First-principles data

We ran GGA-PBEsol on tetragonal BaZnGe3(100) (I4mm, no. 107) (film thickness 9.4 Å) and found that its vacuum work function is 3.61 eV.

We ran v2-sregTM on orthorhombic Ca3Pt2Au(100) (Cmmm, no. 65) (film thickness 7.4 Å) and found that its vacuum work function is 3.16 eV.

When the (010) surface of MgPd2 (Pnma) (8.2 Å film) is calculated with DFT-LDA, the vacuum work function is 4.33 eV.

When a (001) thin film of ScTi3 (approximately 9 Å in thickness, {0001}-oriented in the parent hexagonal frame, lanthanum in place of the outermost scandium) is calculated with GGA-PBEsol, the vacuum work function is 3.28 eV.

When a (0001) thin film of Ni2Sn3 (t ≈ 12 Å, outermost Sn atoms replaced with Al) is calculated with MGGAC, the vacuum work function is 4.66 eV.

We ran r2SCAN meta-GGA on monoclinic Pt4Ni5(110) (C2/m, no. 12) (film thickness 13.3 Å) and found that its vacuum work function is 4.93 eV.

When the (110) surface of Pd7Al3 (C2/m) (15.4 Å film) is calculated with HSE06 hybrid DFT, the vacuum work function is 4.55 eV.

When tetragonal Zr2PdH2(100) (I4/mmm, no. 139) (film thickness 9.5 Å) is calculated with HSE06 hybrid DFT, the vacuum work function is 3.68 eV.

When cubic TiRuIrAl(110) (F-43m, no. 216) (film thickness 10.7 Å) is calculated with GGA-PBEsol, the vacuum work function is 4.62 eV.

We ran DFT-LDA on a (10-10) film of MgAl2B6 (about 14 Å thick ({11-20} on the underlying hexagonal axes), with Sn for the outermost Al) (remark: doubtful) and found that its vacuum work function is 4.09 eV.

When orthorhombic PtSnTe(100) (Pca21, no. 29) (film thickness 6.5 Å) is calculated with r2SCAN meta-GGA, the vacuum work function is 4.40 eV.

We ran HISS on tetragonal Fe4Pd4Ni(001) (I4/mmm, no. 139) (film thickness 3.6 Å) (remark: doubtful: the run may have ended in a false, metastable or unconverged electronic or spin state) and found that its vacuum work function is 4.48 eV.

When hexagonal TaSnSe2(11-20) (P63/mmc, no. 194) (film thickness 6.8 Å) is calculated with GGA-PBEsol, the vacuum work function is 4.35 eV.

We ran r2SCAN+D3(BJ) on a 2D form of monoclinic MoReS4 (Pc, no. 7) (2-layer slab) and found that its vacuum work function is 4.50 eV.

When the (10-10) surface of Nb2CoAl3 (P63/mmc) (4.4 Å film) is calculated with PBEsol+SOC, the vacuum work function is 3.99 eV.

We ran HSE06 hybrid DFT on trigonal Co3PtNi2(11-20) (P3m1, no. 156) (film thickness 3.8 Å) (remark: doubtful: the run may have ended in a false, metastable or unconverged electronic or spin state) and found that its vacuum work function is 4.41 eV.